Calculated properties

orthorhombic hafnium palladium nickel silicide (Hf3PdNiSi3) (Amm2), neutral Hf vacancy defect (v_Hf) (next to 6 Hf, 4 Ni and 5 Si), cell size N_atoms = 48 / LDA / mean density of states in a window of roughly ±0.4 eV centred on E_F: 0.463 states/eV per atom